formula	theory	remark	decadic logarithm of the fraction of reactive collisions in the infinite-pressure limit at 100 °C	decadic logarithm of the fraction of reactive collisions in the infinite-pressure limit at 200 °C	decadic logarithm of the fraction of reactive collisions in the infinite-pressure limit at 300 °C	decadic logarithm of the fraction of reactive collisions in the infinite-pressure limit at 400 °C
gas-phase formation of IrH4F2 and AlH2F from IrH3F3 and AlH3 via ligand exchange	transition-state theory with Eckart tunneling on ωB97M-V//ωB97X-D3(BJ)	not checked against measurements; in ωB97M-V at 300 °C it's limited by collisions, so only an upper bound; a species has a lower, rearranged form; overstated, as the saddle lies below the reactants; the pair may be trapped as a complex; strong spin-orbit coupling is left out; a species is a high-lying quartet, not what would really form	0.0	0.0	0.0	0.0